formula, theory, remark, valence offset (film less substrate) [eV], conduction offset (film less substrate) [eV]
Ca4Bi2O (001) [I4/mmm]/YF3 (010) [Pnma], r2SCAN+rVV10 with HSE06 band edges, -, 7.59, -1.81
"NdSF (001) [P4/nmm]/RbLaSe2 (0001) [R-3m], coincidence cell 2", r2SCAN+rVV10 with HSE06 band edges, 4f levels left out, -2.13, -2.95
InP (100) [F-43m]/BaWO4 (001) [I41/a], r2SCAN+rVV10 with HSE06 band edges, -, 4.14, -0.690
Si2N2O (110) [Cmc21]/Ga7Te10 (01-12) [R32], r2SCAN+rVV10 with HSE06 band edges, -, -1.57, 3.60
"SrGd2O4 (001) [Pnma]/ScAlN2 (110) [Pmc21] [wurtzite (10-10)], coincidence cell 2", r2SCAN+rVV10 with HSE06 band edges, 4f levels left out, -0.823, 0.0549
F-43m GaP(110) on Fm-3m NaF(100), r2SCAN+rVV10 with HSE06 band edges, -, 4.48, -2.15
Ca3VN3 (001) [Cmcm]/AlInP2 (100) [P-4m2] [zincblende (110)], r2SCAN+rVV10 with HSE06 band edges, -, 0.188, -0.0918
"Na2PtO2 (011) [Immm]/SnO2 (110) [P42/mnm], coincidence cell 4", r2SCAN+rVV10 with HSE06 band edges, -, 2.65, 2.99
Immm Na2PtO2(011) on I4/mmm Ba4Sb2O(001), r2SCAN+rVV10 with HSE06 band edges, -, -1.78, 0.456
P63mc CdS(10-10) on Fm-3m Mg2Ge(110), r2SCAN+rVV10 with HSE06 band edges, -, -1.68, 0.0860
R-3m KLuS2(10-14) on P63/mmc MoTe2(0001), r2SCAN+rVV10 with HSE06 band edges, -, -0.303, 1.77
Na2O (111) [Fm-3m]/KAuO2 (011) [Pmmm], r2SCAN+rVV10 with HSE06 band edges, -, 1.19, 1.88
"Ar (100) [Fm-3m]/SrSiO3 (100) [C2/c], coincidence cell 2", r2SCAN+rVV10 with HSE06 band edges, -, -4.36, -0.408
F-43m BAs(111)B on P-3m1 La2O3(0001), r2SCAN+rVV10 with HSE06 band edges, -, 2.98, -0.543
I-42d CuAlSe2(101) on I-42d CuInS2(101), r2SCAN+rVV10 with HSE06 band edges, -, -0.0480, 1.07
"NaYS2 (10-14) [R-3m]/GaAs (110) [F-43m], coincidence cell 4", r2SCAN+rVV10 with HSE06 band edges, -, -1.50, 0.379
GaSb (110) [F-43m]/YF3 (010) [Pnma], r2SCAN+rVV10 with HSE06 band edges, -, 6.29, -3.41
AlP (110) [F-43m]/YSF (10-10) [P63/mmc], r2SCAN+rVV10 with HSE06 band edges, -, 0.640, -0.628
GeSe (001) [Pnma]/AlInP2 (001) [P-4m2] [zincblende (100)], r2SCAN+rVV10 with HSE06 band edges, -, 0.315, -0.540
AlInN2 (010) [Pmc21] [wurtzite (10-10)]/YTaO4 (001) [P2/c], r2SCAN+rVV10 with HSE06 band edges, -, 2.26, -0.854
ScPtSb (110) [F-43m]/AlSb (110) [F-43m], r2SCAN+rVV10 with HSE06 band edges, -, 1.21, 0.428
Pm-3m SrTiO3(110) on P21/c LaTaO4(100), r2SCAN+rVV10 with HSE06 band edges, -, 0.110, -1.55
SnS2 (0001) [P-3m1]/Sb2Te3 (0001) [R-3m], r2SCAN+rVV10 with HSE06 band edges, -, -2.08, -0.00623
ZnSe (110) [F-43m]/MgSe (100) [Fm-3m], r2SCAN+rVV10 with HSE06 band edges, -, 0.211, 0.0152